S-decorated Σ9 (221)[1-10] symmetric tilt grain boundary in fcc Rh, interstitial dopant, areal concentration 4.62×10¹⁸ m⁻² by r2SCAN => nearest-neighbor S-Rh distance (shortest) 2.26 Å, shortest S-S contact 2.69 Å, QTAIM (Bader) atomic charge of the S solute -0.29 e, grain boundary expansion relative to the clean boundary, measured along the boundary normal 0.42 Å